Calculated properties

bare Mo(110) surface, octylphosphonic acid adsorbed, lateral cell area: 1.54 nm²
functional: transition-state theory on optB88-vdW//r2SCAN+rVV10
remark: not checked against measurements; crowded by its periodic images
Arrhenius E_des for intact molecular desorption at 250 °C: 2.33 eV
log10 k_des (k_des in s⁻¹) for desorption of the intact molecule at 150 °C: -7.1
log10 k_des (k_des in s⁻¹) for desorption of the intact molecule at 250 °C: -1.8
log10 k_des (k_des in s⁻¹) for desorption of the intact molecule at 350 °C: 1.8
log10 k_des (k_des in s⁻¹) for desorption of the intact molecule at 450 °C: 4.3

bare W(110), ZrCl4 adsorbed on a full inhibitor layer of aniline (bound by aniline → C6H6N* + ½ H2; 2.0 per nm²), 1.48 nm² cell
functional: transition-state theory on rev-vdW-DF2//r2SCAN+rVV10
remark: not checked against measurements; the reference layer relaxed to a lower form; with estimated vibrations
Arrhenius E_des for intact molecular desorption at 250 °C: 1.95 eV
log10 k_des (k_des in s⁻¹) for desorption of the intact molecule at 150 °C: -5.6
log10 k_des (k_des in s⁻¹) for desorption of the intact molecule at 250 °C: -1.1
log10 k_des (k_des in s⁻¹) for desorption of the intact molecule at 350 °C: 1.9

amorphous HfO2 film surface with an areal OH density of 6.7/nm², MoCl5 adsorbed on a full inhibitor layer of 3-hexyne (bound by hexyne + H* → C6H11*; 2.5 per nm²), less one molecule per cell,, lateral cell area: 1.19 nm²
functional: transition-state theory on r2SCAN+rVV10
remark: not checked against measurements; one patch of a glass that a learned potential made; with estimated vibrations
Arrhenius E_des for intact molecular desorption at 400 °C: 1.71 eV
log10(ν_des / s⁻¹) for desorption of the intact molecule at 400 °C: 18.8
log10 k_des (k_des in s⁻¹) for desorption of the intact molecule at 250 °C: 2.3
log10 k_des (k_des in s⁻¹) for desorption of the intact molecule at 400 °C: 6.0
log10 k_des (k_des in s⁻¹) for desorption of the intact molecule at 550 °C: 8.3

amorphous Si3N4 surface with 4.3 NH2 nm⁻² and 4.3 NH nm⁻², butanethiol adsorbed, lateral cell area: 1.16 nm²
functional: transition-state theory on optB88-vdW//r2SCAN+rVV10
remark: not checked against measurements; one patch of a glass that a learned potential made; the slab has a lower form
Arrhenius E_des for intact molecular desorption at 250 °C: 0.77 eV
log10 k_des (k_des in s⁻¹) for desorption of the intact molecule at 150 °C: 8.2
log10 k_des (k_des in s⁻¹) for desorption of the intact molecule at 250 °C: 9.9
log10 k_des (k_des in s⁻¹) for desorption of the intact molecule at 350 °C: 11.1
log10 k_des (k_des in s⁻¹) for desorption of the intact molecule at 450 °C: 12.0

methyl-functionalized amorphous SiO2 (model of SiOCH) with 2.8 Si-CH3/nm² and 1.4 OH/nm², trihydrido(trimethylamine)aluminium adsorbed, lateral cell area: 1.45 nm²
functional: transition-state theory on optB88-vdW//r2SCAN+rVV10
remark: not checked against measurements; one patch of a glass that a learned potential made; the slab may have a lower form
Arrhenius E_des for intact molecular desorption at 250 °C: 0.83 eV
log10 k_des (k_des in s⁻¹) for desorption of the intact molecule at 150 °C: 6.5
log10 k_des (k_des in s⁻¹) for desorption of the intact molecule at 250 °C: 8.5
log10 k_des (k_des in s⁻¹) for desorption of the intact molecule at 350 °C: 9.7
log10 k_des (k_des in s⁻¹) for desorption of the intact molecule at 450 °C: 10.6

amorphous Al2O3 with 7.2 OH per nm², benzotriazole adsorbed, 1.11 nm² cell
functional: transition-state theory on r2SCAN+rVV10
remark: not checked against measurements; includes a surface proton's move; one patch of a glass that a learned potential made; the slab has a lower form
Arrhenius E_des for intact molecular desorption at 250 °C: 1.45 eV
log10(ν_des / s⁻¹) for desorption of the intact molecule at 250 °C: 18.4
log10 k_des (k_des in s⁻¹) for desorption of the intact molecule at 150 °C: 1.2
log10 k_des (k_des in s⁻¹) for desorption of the intact molecule at 250 °C: 4.5
log10 k_des (k_des in s⁻¹) for desorption of the intact molecule at 350 °C: 6.7
log10 k_des (k_des in s⁻¹) for desorption of the intact molecule at 450 °C: 8.3

bare Ru(0001), butanal adsorbed, 1.01 nm² cell
functional: transition-state theory on rev-vdW-DF2//r2SCAN+rVV10
remark: this method missed its lab check on desorption
Arrhenius E_des for intact molecular desorption at 250 °C: 1.35 eV
log10 k_des (k_des in s⁻¹) for desorption of the intact molecule at 150 °C: 2.2
log10 k_des (k_des in s⁻¹) for desorption of the intact molecule at 250 °C: 5.3
log10 k_des (k_des in s⁻¹) for desorption of the intact molecule at 350 °C: 7.4
log10 k_des (k_des in s⁻¹) for desorption of the intact molecule at 450 °C: 8.8

bare TiN(100), MoOCl4 adsorbed on a full inhibitor layer of acetic acid (bound by AcOH → C2H3O2* + ½ H2; 5.6 per nm²), less one molecule per cell,, 1.78 nm² cell
functional: transition-state theory on r2SCAN+rVV10
remark: not checked against measurements; with estimated vibrations
Arrhenius E_des for intact molecular desorption at 400 °C: 4.01 eV
log10(ν_des / s⁻¹) for desorption of the intact molecule at 400 °C: 18.9
log10 k_des (k_des in s⁻¹) for desorption of the intact molecule at 250 °C: -19.8
log10 k_des (k_des in s⁻¹) for desorption of the intact molecule at 400 °C: -11.1
log10 k_des (k_des in s⁻¹) for desorption of the intact molecule at 550 °C: -5.7